DFT results

LDA run on Ag2CdSiS4 (I-42m) finished: electron band mass = 0.16 m_0
PBEsol run on Ag1 Se3 Sr1 Y1 (Cmcm) finished: electron band mass = 0.73 m_0
LDA run on Pb2Ti3O8 (C2/m) finished: electron band mass = 1.15 m_0
TASK run on Br6 Sn1 Zr1 (R-3) finished: electron band mass = 0.61 m_0
PBEsol run on As1 Fe4 P3 Te4 (P1) finished: electron band mass = 1.03 m_0
MVS run on S2 Sr3 Te1 (P-3m1) finished: electron band mass = 0.39 m_0
PBEsol run on Ag4ICl3 (Pm-3m) finished: electron band mass = 0.23 m_0
MGGAC run on K2ZrTeO6 (Fm-3m) finished: electron band mass = 0.42 m_0